Simulation summary

transition-state theory on rev-vdW-DF2//r2SCAN+rVV10 run on non-crystalline Al₂O₃ with 7.2 surface OH groups per square nanometer, reaction O-H* + MoO2Cl2 → O-MoO2Cl* + HCl at a full inhibitor layer of dichlorodimethylsilane (bound by SiMe2Cl2 + H* → SiC2H6Cl* + HCl; 3.6 per nm²), 1.11 nm² supercell, gas pressure 10 Pa (remark: not checked against measurements; one patch of a glass that a learned potential made; the slab has a lower form; with estimated vibrations) finished: base-10 logarithm of the unimolecular rate constant from the adsorbed state in s⁻¹ at 400 °C = -7.2
transition-state theory on ωB97M-V//r2SCAN+rVV10 run on non-crystalline HfO₂ with 6.7 surface OH groups per square nanometer, reaction [C6H5N]H* + Hf(NMe2)4 → [C6H5N]Hf(NMe2)3* + HNMe2 (Hf(NMe2)4 = tetrakis(dimethylamido)hafnium) at a full inhibitor layer of aniline (bound by aniline + OH* → C6H6N* + H2O; 4.2 per nm²), less one molecule per cell,, 1.19 nm² supercell, gas pressure 10 Pa (remark: not checked against measurements; one patch of a glass that a learned potential made; with estimated vibrations) finished: base-10 logarithm of the unimolecular rate constant from the adsorbed state in s⁻¹ at 250 °C = -4.3